[HISS] Nb4Rh in I4/m: density of states within about 0.2 eV of the Fermi energy = 0.466 states/eV per atom